Simulation summary

With DFT-r2SCAN, we obtain for germanium on the gallium sublattice at the Ga-core 90° Shockley partial dislocation in cubic GaAs (F-43m) (Burgers vector 1/6⟨112⟩, line along ⟨110⟩, glide plane (111), core structure: glide set, with the double-period reconstruction, one defect per 16.0 Å of line) (remark: this method missed its lab check in Si; includes the potential of a charged line, which depends on the cell) a binding energy to the dislocation (positive if they attract, charge +1) of 0.83 eV. With dielectric-dependent r2SCAN hybrid on r2SCAN geometries, we obtain for substitutional S on the C site at the Si core of the vacancy Frank partial in hexagonal SiC (P6_3mc) (4H polytype, b = 1/4[0001], u = ⟨11-20⟩, stacking-fault plane (0001), lowest-energy core model found, linear defect density 1 per 12.3 Å) (remark: the same calculation in r2SCAN missed its lab check in Si) a binding energy to the dislocation (positive if they attract, charge +2) of 1.85 eV. Calculations on interstitial Cl at the perfect screw dislocation in Si (Fd-3m) (Burgers vector 1/2⟨110⟩, line along ⟨110⟩, core structure: glide set, reconstructed with a double period, one defect per 15.4 Å of line) with DFT-r2SCAN (remark: this method missed its lab check) yield a binding energy to the dislocation (positive if they attract, charge +1) of 2.78 eV. With HSE06 on r2SCAN geometries, we obtain for H interstitial at a threading edge dislocation in hexagonal AlN (P6_3mc) (Burgers vector 1/3⟨11-20⟩, line along [0001], glide plane (1-100), core structure: 4 ring, one defect per 10.0 Å of line) (remark: the same calculation in r2SCAN missed its lab check in Si; the clean core has a lower form, which was corrected for; the core shifts or is rebuilt, so it depends on the defects' spacing) a binding energy to the dislocation (positive if they attract, charge +1) of 2.22 eV and a binding energy to the dislocation (positive if they attract, charge -1) of 2.78 eV. Calculations on Ga-site Mg at the 90° Sb-core Shockley partial in cubic GaSb (F-43m) (Burgers vector 1/6⟨112⟩, line along ⟨110⟩, glide plane (111), core structure: glide set, with the double-period reconstruction, one defect per 17.3 Å of line) with HSE06 on r2SCAN geometries (remark: the same calculation in r2SCAN missed its lab check in Si; includes the potential of a charged line, which depends on the cell; an electronic state is unsure) yield a binding energy to the dislocation (positive if they attract, Fermi level 0.1 eV above the valence band) of 0.64 eV and a binding energy to the dislocation (positive if they attract, Fermi level 0.58 eV above the valence band) of 0.64 eV. Calculations on As on In's site at the P core of the 90° Shockley partial in InP (F-43m) (Burgers vector 1/6⟨112⟩, line along ⟨110⟩, glide plane (111), core structure: glide set, with the double-period reconstruction, one defect per 16.7 Å of line) with HSE06 on r2SCAN geometries (remark: the same calculation in r2SCAN missed its lab check in Si) yield a binding energy to the dislocation (positive if they attract, Fermi level 0.55 eV above the valence band) of 0.79 eV and a binding energy to the dislocation (positive if they attract, Fermi level 1.35 eV above the valence band) of 1.78 eV. Calculations on Cu_Ga at an (a+c)-type threading mixed dislocation in hexagonal GaN (P6_3mc) (Burgers vector b = 1/3⟨11-23⟩, ξ ∥ [0001], glide plane (1-100), most stable core structure found, defect spacing of 10.4 Å along the dislocation line) with HSE06 on r2SCAN geometries (remark: the same calculation in r2SCAN missed its lab check in Si; may not be converged with the cell's size) yield a binding energy to the dislocation (positive if they attract, charge -1) of 1.96 eV, a binding energy to the dislocation (positive if they attract, charge 0) of 2.35 eV and a binding energy to the dislocation (positive if they attract, charge -2) of 2.16 eV.